Simulation summary

Compound, Symmetry, Functional, Remark, ΔHf [eV per atom]
ordered TaGe0.5Si1.5, "C2, No. 5", PBE, doubtful: it includes the strain energy of another functional's geometry, -0.35
LuAP (LuAlO3), "I4/mcm, No. 140", SevenNet-l3i5 (machine-learned potential), -, -3.27